DFT results

We ran r2SCAN+U on K₃Sr₂MoO₆ (C2/m, no. 12) and found that its principal component of the electric field gradient at the strontium site is 9.50 ×10²¹ V/m², its electric field gradient asymmetry η at the strontium nucleus is 0.13, its magnitude of the Sr quadrupole coupling constant is 70.1 MHz, its highest Sr NQR frequency is 11.7 MHz, its principal component of the electric field gradient at the molybdenum site is 4.96 ×10²¹ V/m² and its electric field gradient asymmetry η at the molybdenum nucleus is 0.08. We ran DFT (r2SCAN) on TiTa₂Si (Cmcm, no. 63) and found that its principal component of the electric field gradient at the titanium site is -2.25 ×10²¹ V/m², its electric field gradient asymmetry η at the titanium nucleus is 0.53, its magnitude of the Ti quadrupole coupling constant is 13.5 MHz, its highest Ti NQR frequency is 2.80 MHz, its principal component of the electric field gradient at the tantalum site is 9.89 ×10²¹ V/m² and its electric field gradient asymmetry η at the tantalum nucleus is 0.98.